Simulation summary

According to r2SCAN+rVV10, Ni-doped tetragonal (P42/nmc) HfO<sub>2</sub> with Ni on 6.25% of cation sites and compensating vacancies on 3.12% of O sites (stress-free, Hf<sub>30</sub>Ni<sub>2</sub>O<sub>62</sub> SQS supercell, one configuration) (remark: the tetragonal cell is distorted, and is tetragonal only on average) has a mean net Bader charge of Ni of 1.31 e, a mean net Bader charge of Hf of 2.73 e and a mean net Bader charge of O of -1.36 e.
At the transition-state theory on r2SCAN on r2SCAN+rVV10 geometries level, one He atom in vitreous Si<sub>4</sub>O<sub>5</sub>N<sub>2</sub> (remark: not checked against measurements; a learned potential made the glass; uncertain by an order of magnitude or more; a real film may be far more permeable) shows a common logarithm of the infinite-dilution permeability in mol m⁻¹ s⁻¹ Pa⁻¹ at T = 25 °C (median of 5 supercells) of -20.5, a common logarithm of the infinite-dilution permeability in mol m⁻¹ s⁻¹ Pa⁻¹ at T = 200 °C (median of 5 supercells) of -17.7, a common logarithm of the infinite-dilution permeability in mol m⁻¹ s⁻¹ Pa⁻¹ at T = 400 °C (median of 5 supercells) of -16.2 and a common logarithm of the infinite-dilution permeability in mol m⁻¹ s⁻¹ Pa⁻¹ at T = 900 °C (median of 5 supercells) of -14.7.
According to rev-vdW-DF2, SiCl<sub>2</sub>I on the Mo/Si-terminated (110) surface of tetragonal MoSi<sub>2</sub> has a minimum adsorbate–surface Cl–Mo distance of 2.62 Å, a minimum adsorbate–surface Si–Mo distance of 2.48 Å, a shortest adsorbate-surface Si-Si bond length of 2.76 Å, a minimum adsorbate–surface I–Mo distance of 2.89 Å, a maximum Cl-Si bond length within the adsorbate of 2.36 Å and a length of the Si–I bond in the adsorbed state of 2.82 Å.
According to PBEsol on rescaled r2SCAN geometries, a substrate-free layer, 1.18 nm thick, parallel to the (111) plane of Al<sub>3</sub>Sc (scandium trialuminide) in Pm-3m (5-atomic-layer slab, ordered N adsorption on the top side at a coverage of 3.5 × 10¹⁴ atoms/cm²) (remark: not checked against measurements) has an adsorption energy per N atom relative to ½ N<sub>2</sub> (negative = bound, no ZPE) of -1.30 eV.
According to GGA-PBEsol, Nb/Nb(1 ML)/W(110) with the overlayer pseudomorphic, single adatom (remark: the same calculation in r2SCAN+rVV10 missed its lab check on metal adatoms; the added element's arrangement is assumed) has an adsorption energy referenced to the isolated gas-phase atom (negative if bound) of -5.742 eV.
According to CCSD(T)//ωB97X-D3(BJ), the gas-phase dissociative electron attachment e⁻ + GaCl(NEtMe) → GaCl⁻ + NEtMe (remark: not checked against measurements) has a 0 K thermochemical threshold energy of 0.71 eV.
According to HSE06 on r2SCAN geometries, an O atom (bonded to 2 Ga and 2 Zn; 2.75 Å from the defect) at interstitial H (charge +1; as a hydroxyl; nearest metals Zn at 2.3 Å, Zn at 2.3 Å, Zn at 2.5 Å, In at 2.6 Å and Ga at 2.9 Å) in amorphous-phase InGaZnO<sub>4</sub> (remark: such values missed their lab check; a learned potential made the glass) has a C_Q(¹⁷O) of 2.77 MHz.
At the LAK level, interstitial H in a stack of amorphous HfO2 between Pt(111) electrodes (8.9 Å from the electrode's outer plane at interface 1, in the amorphous HfO2, 9.9×10¹³ per cm²) (remark: one site in one model; includes a wider rearrangement of the stack; run without spin; only one void was searched; not checked against measurements) shows a ΔE<sub>f</sub> at the gate-electrode Fermi level, H<sub>2</sub> molecules as reference of -0.61 eV.
At the r2SCAN molecular dynamics level, a primary knock-on carbon atom in SiC (silicon carbide) in F-43m (PKA bonded to 4 Si, 184-atom supercell, 0 K, recoil along [0.75 0.4 1], 54° from the direction to a bonded neighbor, impact parameter 1.0 Å relative to the C atom 2.9 Å ahead) (remark: not checked against measurements; from the kinematics of one head-on collision with a free atom) shows a lowest Xe ion impact energy that can deliver the threshold recoil for any residual damage of 84.6 eV and a threshold electron energy for any lasting knock-on damage of 127 keV.
According to GGA-PBEsol, Pca2₁ ZrO<sub>2</sub> with 6.25% Te on the cation sites (zero stress, single Zr<sub>30</sub>Te<sub>2</sub>O<sub>64</sub> SQS, lowest-energy unconstrained switching path found, 32 f.u. reversed) (remark: not checked against measurements) has a ferroelectric switching energy barrier of 48.9 meV per formula unit.
According to PBE0-D3(BJ)//ωB97X-D3(BJ), the reaction COBr(g) → CO(g) + Br(g) (remark: not checked against measurements) has a bond dissociation energy D_0 of 0.22 eV.
At the binary-encounter-Bethe (BEB) theory on Hartree-Fock orbitals with an ωB97M-V threshold level, gaseous WOCl4(OMe2) (name: tetrachloro(dimethyl ether)oxotungsten) (remark: not checked against measurements; Hartree-Fock's electronic state may differ from DFT's) shows a total electron-impact ionization cross section Q<sub>ion</sub>(100 eV) of 22.9 Å², a total electron-impact ionization cross section Q<sub>ion</sub>(200 eV) of 18.4 Å², a total electron-impact ionization cross section Q<sub>ion</sub>(500 eV) of 11.0 Å² and a total electron-impact ionization cross section Q<sub>ion</sub>(1000 eV) of 6.67 Å².
At the r2SCAN-D4//PBE0-D3(BJ) level, the gas-phase reaction VCl3(OSiMe3) → VCl3 + OSiMe3 (remark: not checked against measurements) shows an enthalpy of bond dissociation at 298 K of 406.0 kJ/mol.
At the ωB97M-V//ωB97X-D3(BJ) level, the gas-phase dissociative ionization e⁻ + GaCl(NMe2)2 → Ga(NMe2)2⁺ + Cl + 2 e⁻ (remark: not checked against measurements) shows a 0 K thermochemical threshold energy of 10.77 eV.
At the HSE06 on r2SCAN geometries level, Ge:Bi (Fd-3m, [Bi] = 8.1×10²⁰ cm⁻³, 1.85% of Ge sites) (periodic charge-neutral doping, pristine r2SCAN lattice constants, SOC not included, using the L-valley conduction band edge) (remark: not checked against measurements) shows a number of conduction-band electrons per donor of 1.
According to optB88-vdW//r2SCAN+rVV10, the reaction [C4H9S]* + SiH3(NiPr2) → NiPr2* + [C4H9S]SiH3 (SiH3(NiPr2) = (diisopropylamino)silane) at a full inhibitor layer of butanethiol (bound by BuSH → C4H9S* + ½ H2; 5.7 per nm²) on bare Ru(0001) (1.57 nm² cell) (remark: not checked against measurements; from a constrained structure, not a true saddle) has a saddle-point energy relative to the isolated reactants of 6.23 eV and a transition-state energy relative to the adsorbed state of 6.75 eV.
At the CCSD(T) with measured sublimation enthalpies and rev-vdW-DF2's formation energy of the solid level, the reaction Pt(CH3)3Cp(g) + 1/3 Si3H8(g) → PtSi(s) + CpH(g) + 3/2 C2H4(g) + 7/3 H2(g) shows a change in enthalpy on reaction, ΔH, at 298 K of -1.85 eV.
At the HISS level, interstitial O near the a-SiO<sub>2</sub>/a-InGaZnO<sub>4</sub> interface (2.9 Å into the amorphous InGaZnO4 from interface 2, bonded to 2 O + 1 Zn at charge +2, bonded to 1 In + 1 Si + 2 Zn at charge -2) (remark: one site in one model; a metastable level in HSE06; includes a wider rearrangement of the stack; not converged with the cell's size; an unsure charge correction; its depth differs with its charge; the same calculation in HSE06 missed its lab check) shows a -1/-2 trap level above the valence band edge of amorphous InGaZnO<sub>4</sub> of 1.95 eV.
According to r²SCAN, an O atom (bonded to 3 In and 1 Zn; 3.91 Å from the defect) at interstitial H (charge -1; as a hydroxyl; nearest metals In at 2.6 Å, In at 2.7 Å, In at 2.8 Å, In at 2.8 Å and Zn at 3.1 Å) in amorphous indium gallium zinc oxide with an atomic ratio of In:Ga:Zn = 4:2:3 (remark: such values missed their lab check; a learned potential made the glass; it may ionize in a larger cell; metals trap two of the electrons, and in HSE06 such forms are almost never as stable as charge +1; includes a lasting rearrangement of the glass; the sign means little, as η is near 1) has a C_Q(¹⁷O) of 2.37 MHz and a quadrupolar asymmetry of 0.91.
At the B3LYP-D4/C-PCM level, the second intermediate in the aqueous cleavage of the Si-O bond of Si(OH)-O at a corner of the prism Si6O9, on the edge between its two triangles, whose other corners bear H (a cluster model of SiO2) by water (helped by H3PO4) (3 further explicit waters, etchant at 1 mol/L, associative path; at this point: adduct) shows a length of the Si–O bond to the leaving group of 1.675 Å.
According to rev-vdW-DF2, the reaction Mo(C6H6)2* → Mo(C6H6)* + C6H6* on Mo(110) (remark: this method puts whole depositions too far uphill) has a surface reaction energy ΔE, each adsorbate in its own cell of -3.40 eV.
At the rev-vdW-DF2 level, the reaction acac* + O* → CH3C(O)CC(CH3)O* + OH* on Ir(111) (acac: acetylacetonate) (remark: not checked against measurements) shows a surface reaction energy ΔE, each adsorbate in its own cell of -0.13 eV.
According to rev-vdW-DF2//r2SCAN+rVV10, the etch step *Al + *OH + HF(g) + NH3(g) → *Al-F + H2O(g) + NH3(g) (HF turning OH into H2O, with NH3 as the proton's relay) on AlN(0001) with a mixed 3:1 OH:H<sub>2</sub>O termination covering all outermost Al atoms (1.00 nm² surface cell) (remark: not checked against measurements; the polar slab has an unscreened field; the surface is metastable, as it has a lower form) has a ΔE on going from isolated reactants to isolated products at the preferred site among those tested of -0.49 eV.
According to CCSD(T)//ωB97X-D3(BJ), the reaction LaI<sub>2</sub>(g) → LaI(g) + I(g) (remark: not checked against measurements; includes a large, rough spin-orbit shift; a ground state's spin is unsure) has a bond dissociation energy D_0 of 3.68 eV.